{"compound": "silanol-terminated SiO₂ (α-cristobalite, (101) face) with 4.9 single ≡Si–OH sites per nm²", "system": "surface O atom (bonded to H and Si, and to Ga of the adsorbate; donating an H bond to O; 0.1 Å below the adsorbate-free surface's top heavy atom) beside the adsorbed product of the step O-GaEt2* → O-GaHEt* + CH2=CH2 (earlier: GaEt3 binds at O-H and loses Et as C2H6), coverage = 0.61/nm2", "method": "r2SCAN+rVV10", "remark": "the product may have lower forms", "length of the O–H bond [Å]": 0.97, "length of the O–Si bond [Å]": 1.67, "bond length between surface O and adsorbate Ga [Å]": 2.19, "d(H···O) of the donated H-bond [Å]": 2.29}
{"compound": "monoclinic HfO₂", "space_group": "P2₁/c", "system": "C replacing O adjacent to Ti replacing Hf, charge -1, spin 1/2, on the O site with 4 Hf at a mean 2.20 Å, about C1 symmetry, nucleus: O with 3 Hf at 2.11 to 2.18 Å and 1 Ti at 2.31 Å, 2.55 Å from the atom with the most spin", "method": "DFT-HSE06", "remark": "this charge is never the stable one", "site-projected net spin of p character (PAW sphere) [electrons]": 0.049}